Calculated properties

When the point defect Hg_Al in α-alumina (space group #167) (charge 0, spin 1/2, about C1 symmetry, nucleus: O with 3 Al at 1.87 to 2.02 Å and 1 Hg at 2.20 Å, with the most spin) is calculated with r2SCAN on HSE06 geometries, the nuclear quadrupole coupling constant of ¹⁷O is -3.97 MHz and the net unpaired spin inside the atomic Voronoi polyhedron is 0.229 electrons. When a C_N-Li_Al pair in wurtzite aluminum nitride (charge 0, spin 1/2, about Cs symmetry, nucleus: Al with 4 N at 1.86 to 2.04 Å, 3.21 Å from the atom with the most spin, mean of 2 alike) is calculated with HSE06 (remark: this charge is never the stable one), the e²qQ/h of ²⁷Al is 7.84 MHz, the η is 0.79, the net unpaired spin inside the atomic Voronoi polyhedron is 0.016 electrons, the local s-channel spin population (PAW-sphere projection) is 0.003 electrons, the p contribution to the site's PAW-sphere spin magnetisation is 0.007 electrons and the atomic d spin population ρ_d (PAW sphere) is 0.002 electrons. We ran HISS on a Ti_Hf-H_i pair in monoclinic hafnium oxide (total spin moment of 0 μB in the -1 charge state and 1 μB in the -2 charge state, with a metastable structure in the -1 charge state) (remark: one charge is never the lowest (negative U); the pair isn't bound at some charges; the host also self-traps holes; such barriers missed their lab check, and real ones can be far lower) and found that its classical barrier to hole trapping by the defect in charge state -2, from configuration-coordinate curves is 2.36 eV and its Marcus-theory energy barrier to hole capture, initial charge -2 is 1.82 eV. When an unsupported 6-cation-layer (111) slab cleaved from ferroelectric o-ZrO2 (Pca21) (polar axis c, with 1 × (OH⁻ added on the positive face and H⁺ added on the negative face), doped with 1 Al for Zr and 1 interstitial H per 46 Å² cell, dopants in the outermost cation layer at the polarization's positive face) is calculated with LDA on r2SCAN+rVV10 geometries (remark: the same calculation in r2SCAN+rVV10 missed its lab check), the energy of segregation from the centre of the film (negative if exothermic) is -1.239 eV per Al. We ran PBEsol on the band of the antisymmetric C-H stretch of CH3 bonded to Si (6 modes per cell) at the reacting site before the step O-SiMe3* + AlCl3 → O-AlCl2* + SiMe3Cl (earlier: SiMe3(NMe2) binds at O-H and loses NMe2 as HNMe2) on α-cristobalite SiO2(101) surface with 4.9 single silanol groups per nm² (slab model with a cell area of 1.6 nm²) (remark: not checked against measurements; rough, from few k-points) and found that its total in-plane IR intensity per cell (both components added) is 15 km/mol. When cleavage through a sheet of In on Mo sites in the (100) plane of molybdenum (Mo) (space group #229) (indium sheet concentration 2.52/nm², equivalent to 1 in every 4 primitive planar cells, neutral supercell, to be split at an interlayer distance of 1.58 Å, In in the still intact crystal) is calculated with r²SCAN (remark: r2SCAN probably overstates the clean faces' magnetism), the q_Bader(In) is -0.08 e, the minimum In-Mo distance is 2.804 angstrom and the out-of-plane expansion at the sheet is 0.07 angstrom. When an extra Ir atom in porous organosilicate glass (SiCOH) with two methyl groups to three Si (Fermi level at mid-gap) is calculated with r²SCAN (remark: not checked against measurements; the glass is a bond-switching model), the equilibrium charge state is 0.00 e. We ran rev-vdW-DF2 on the surface reaction CH3CH2CHC(a) → CH3CHCHC(a) + H(a) on the Si termination of hexagonal MoSi2(10-11) and found that its C-H separation at the saddle point for the dissociating bond is 1.72 angstrom, its absolute value of the transition-state imaginary frequency, frozen slab is 897 cm⁻¹, its transition-state net Bader charge of the adsorbate is -1.63 e and its ΔZPE‡ (forward) is -0.23 eV. We ran B3LYP-D4/C-PCM on the second intermediate on the aqueous H3PO4 + H3O⁺ pathway for breaking the Si-N bond of the Si(CH3)(NH2)2-NHSiH3 cluster representing SiCN (3 further explicit waters, etchant at 1 mol/L, its parts already together, associative path; at this point: adduct) and found that its silicon–nitrogen separation along the bond to the leaving group is 1.983 angstrom, its internuclear separation R(Si–O) of the new bond is 1.660 angstrom and its angle θ between the newly formed bond and the bond to the leaving group (LG) is 85 degrees. When the ligand transfer F* + AlCl(CH3)2 → CH3* + AlFCl(CH3), which hands CH3 to a top In atom (originally bonded to 3 O and 3 F; already with 1 CH3 in place of as many F) on fluorinated bixbyite In2O3(111) with 3.4 F/nm² (in-plane supercell area: 1.78 nm2) is calculated with r2SCAN+rVV10 (remark: the reagent may bind far more strongly at the surface's O), the zero-point energy correction to the pre-reaction adsorption energy is 0.02 eV. When the reaction Cu(dmap)2* + H* → Cu(dmap)* + Hdmap* on Al-terminated θ-CuAl2(001) precovered with 16.4 H per nm² (1.83 nm² cell, Hdmap: 1-dimethylamino-2-propanol, dmap: 1-dimethylamino-2-propoxide) is calculated with rev-vdW-DF2 (remark: this method missed its lab check on clean surfaces' barriers; the surface itself rearranges; a bond is so stretched that an adsorbate may be little more than its pieces; the layer rearranges into a higher form than its reference, and a lower one may exist; an adsorbed state may be short-lived; it may split as it lands; the barrier may be far too high, as the path may not begin at the reactant's lowest pose; may include a further rebuilding of the surface), the activation energy relative to the separately adsorbed reactants is 3.13 eV. We ran binary-encounter-Bethe (BEB) theory on G0W0 levels//ωB97X-D3(BJ) on gaseous Te(vinyl) (name: vinyltellurium) (remark: not checked against measurements) and found that its Maxwellian electron-impact ionization rate coefficient at T_e = 2 eV is 9.1e-16 m³/s, its Maxwellian electron-impact ionization rate coefficient at T_e = 3 eV is 5.2e-15 m³/s, its Maxwellian electron-impact ionization rate coefficient at T_e = 5 eV is 2.5e-14 m³/s and its Maxwellian electron-impact ionization rate coefficient at T_e = 10 eV is 1e-13 m³/s. We ran r²SCAN on a Ga atom (bonded to 6 O; to 5 O without the defect; 2.57 Å from the defect) at interstitial H (charge -1; as a hydroxyl; nearest metals Ga at 2.6 Å, In at 2.7 Å, Ga at 2.8 Å, Ga at 3.1 Å and Ga at 3.2 Å) in amorphous In-Ga oxide (In:Ga = 1:5) (remark: such values missed their lab check; a learned potential made the glass; metals trap two of the electrons, and in HSE06 such forms are almost never as stable as charge +1; includes a lasting rearrangement of the glass) and found that its nuclear quadrupole coupling constant C_Q of ⁷¹Ga is 4.0 MHz and its quadrupole asymmetry parameter η is 0.73. When an O atom (bonded to 2 In and 1 Ga; 2.63 Å from the defect) at an O vacancy with one H 6.8 Å away (charge +1; as H on metal; the missing O was bonded to 2 In, 1 Ga and 1 Zn; the metals nearest to the vacant site are Zn at 1.9 Å, In at 1.9 Å, Ga at 2.3 Å, In at 2.5 Å and In at 3.4 Å) in amorphous In-Ga-Zn-O (In:Ga:Zn = 3:2:1) is calculated with LAK on r2SCAN geometries (remark: such values missed their lab check; a learned potential made the glass; includes a lasting rearrangement of the glass), the ¹⁷O QCC (C_Q) is 4.93 MHz. We ran RPBE//rev-vdW-DF2 on the reaction Ti(N(CH3)2)2Cl2* + H* → Ti(N(CH3)2)Cl2* + HN(CH3)2* on Si/Ti-terminated Ti5Si3(0001) (remark: the program warned about an electronic state; the barrier may be far too high, as the path may not begin at the reactant's lowest pose) and found that its activation energy relative to the separately adsorbed reactants is 2.03 eV. We ran TASK on r2SCAN geometries on 3C-SiC (space group F-43m) doped with 1.5×10²¹ cm⁻³ V occupying 3.12% of the C sites (periodic impurity array (q = 0), undoped r2SCAN latt. params., site sym. 3m, w/o SOC) (remark: not checked against measurements) and found that its total spin moment per impurity is 3 Bohr magnetons, its V magnetic moment is 1.83 Bohr magnetons and its contribution of V's neighbours to the magnetic moment is 0.03 Bohr magnetons. When an O atom (bonded to 3 Ga; 3.38 Å from the defect) at interstitial H (charge +1; as a hydroxyl; nearest metals Ga at 2.3 Å, Ga at 2.6 Å, In at 2.7 Å, Zn at 3.0 Å and Ga at 3.2 Å) in amorphous In-Ga-Zn-O (In:Ga:Zn = 1:4:1) is calculated with r²SCAN (remark: not checked against measurements; a learned potential made the glass; without the cell's charged background, about 0.2 eV higher per unit of positive charge; with the core hole its sign may differ), the initial-state contribution to the O 1s binding energy shift from the average over O atoms in the defect-free film is 0.70 eV and the O 1s binding energy shift in the initial-state approximation, relative to the same atom without the defect is 0.13 eV. We ran DD-PBE0 on HSE06 geometries on a Sc_Ga-Va_N pair in wurtzite gallium nitride (charge -1, spin 1, about Cs symmetry, nucleus: N with 4 Ga at 1.94 to 2.00 Å, 3.14 Å from the atom with the most spin) (remark: the ground state is unsure) and found that its isotropic hyperfine parameter A_iso of ¹⁴N is 20.7 MHz, its nitrogen-14 anisotropic hyperfine parameter (A∥ − a)/2 is 1.72 MHz, its C_Q(¹⁴N) is 0.34 MHz and its net unpaired spin inside the atomic Voronoi polyhedron is 0.085 electrons. We ran r2SCAN+rVV10 on an unsupported 4-cation-layer (011) slab cleaved from ferroelectric o-Hf0.5Zr0.5O2 (Pca21) (c-axis polarization, alternating hafnium and zirconium planes, uptake of 3 H2O per face, negative face gaining 1 H⁺ from the positive face, both per 37 Å² cell) (remark: not checked against measurements; the bare film is only metastable; some molecules are loosely bound and turn easily; sensitive to the arrangement of H) and found that its Δ(E_vac − E_VBM) relative to the bare film (bulk VBM, mean of the two faces) is 0.24 eV. When an H on metal at interstitial H (charge -1) in a-InGaZnO4 is calculated with LAK on r2SCAN geometries (remark: such values missed their lab check, which had only other elements; a learned potential made the glass; some sites aren't minima in HSE06; some sites include a lasting rearrangement of the glass; most sites probably have a lower form), the site-averaged ²H NMR quadrupolar coupling magnitude C_Q (66 sites) is 0.064 MHz, the lower end of the range of ²H C_Q magnitudes at 66 sites is 0.025 MHz, the max. absolute ²H QCC (C_Q, 66 sites) is 0.108 MHz, the standard deviation (1σ) of the magnitude of the ²H quadrupolar coupling constant C_Q over 66 sites is 0.017 MHz and the average absolute quadrupolar coupling constant C_Q of H-2, 16 sites bonded to 1 Ga and 1 Zn is 0.068 MHz. We ran r2SCAN+rVV10 on the band of the antisymmetric Si-C stretch of CH3 bonded to Si (mixed with the rock of CH3 bonded to Si; one mode per cell) at the reacting site after the step SiMe3* → SiMe2* + Me* (earlier: SiMe3(NMe2) dissociates at its bond to NMe2) on uncovered (111) face of iridium (slab model with a cell area of 1.0 nm²) (remark: the product may have lower forms) and found that its average bond length for the stretching mode is 1.885 angstrom, its interatomic force constant along the bond axis, from the Cartesian Hessian is 13.0 eV/Å² and its relative contribution of the named vibration to the band is 60 %. When the reaction NiCp(NO)* → Ni(cyclo[CCHCHCHCH])(NO)* + H* on Ni/Si-terminated NiSi(111) precovered with 4.3 I per nm² (periodic surface cell of 1.16 square nanometres) is calculated with RPBE//rev-vdW-DF2 (remark: the layer rearranges into a higher form than its reference, and a lower one may exist; the barrier may be too high, as the path starts above the reactants' lowest state), the E_TS − E_IS, with the adsorbed reactant as initial state is 2.25 eV. When the point defect Pt_Ba in tetragonal barium titanate is calculated with r²SCAN (remark: the perfect host is probably unstable at 0 K), the r_min(Pt–O), charge state q = 0 is 2.03 angstrom and the off-center distance of the Pt dopant, charge state 0 is 1.57 angstrom. When an added chlorine atom in amorphous Ta50C25N25 (most favorable site in a single supercell, 2.44, 2.55, 2.56 and 2.76 Å from nearby Ta atoms, zero-point energy not included) is calculated with RPBE on rescaled r2SCAN geometries (remark: not checked against measurements; a site's energy may be too low, if the glass itself settled; a most stable site has a host atom moved to another place, and a lower one may have been missed; a learned potential made the glass), the solution energy per atom at the most stable site relative to Cl2 gas is 0.32 eV.